Simulation summary

crystal & symmetry & theory & cell volume per atom [Å³/atom] \\
\hline
HfMoGe & Pnma & r²SCAN & 17 \\